orthorhombic CaMgCrO4 (space group Fmm2, No. 42) by DFT (PBEsol) (remark: not the ground state) → magnetic moment 0.00 Bohr magnetons per atom
tetragonal KFeZr2O6 (space group P4/mmm, No. 123) by DFT (PBEsol) → magnetic moment 0.50 Bohr magnetons per atom